| compound | system | theory | remark | activation energy for molecular desorption from the Arrhenius equation at 400 °C [eV] | log10(A_des / s⁻¹) for molecular desorption at 400 °C | log10 of the molecular desorption rate constant in s⁻¹ at 250 °C | log10 of the molecular desorption rate constant in s⁻¹ at 400 °C |
|---|---|---|---|---|---|---|---|
| amorphous SiO2 surface bearing 4.1 OH groups per nm² | MoCl5 adsorbed on a full inhibitor layer of phenylphosphonic acid (bound by PhPO3H2 + OH* → PC6H6O3* + H2O; 3.4 per nm²), 1.45 nm² supercell | transition-state theory on r²SCAN+rVV10 | not checked against measurements; one patch of a glass that a learned potential made; the slab has a lower form; with estimated vibrations | 0.48 | 16.5 | 11.9 | 12.9 |